Simulation summary

Crystal, Case, Theory, Remark, Result
low-density a-InGaZnO₄ model with ρ = 5.24 g·cm⁻³, "Zn atom (bonded to 4 O; 2.95 Å from the defect) at an O vacancy (charge 0; the missing O was bonded to 1 Ga and 2 Zn; nearest metals Ga at 1.6 Å, Zn at 1.7 Å, Zn at 2.1 Å, Zn at 2.9 Å and Ga at 3.0 Å)", DFT (r2SCAN), not checked against measurements; a learned potential made the glass; includes a lasting rearrangement of the glass; with the core hole its sign may differ, "Zn 1s XPS binding energy shift (initial-state approximation) referenced to the mean of all Zn sites in the defect-free film -0.22 eV; Zn 1s binding energy shift in the initial-state approximation, relative to the same atom without the defect -0.48 eV"
reaction 4 Al(C2H5)3(g) + TiCl4(g) → Ti(s) + 4 Al(C2H5)2Cl(g) + 4 C2H4(g) + 2 H2(g), -, ωB97M-V with measured sublimation enthalpies, this method missed its lab check, ΔrH(298 K) 2.03 eV